[r2SCAN+rVV10] Cl/NH-terminated β-Si3N4(0001) (6.0 Cl nm⁻², 6.0 NH nm⁻²), RuO4 adsorbed, 1.50 nm² of surface per supercell: shortest distance from the molecule's O to the surface's Cl = 3.18 Å, Bader charge of the adsorbate = -0.03 e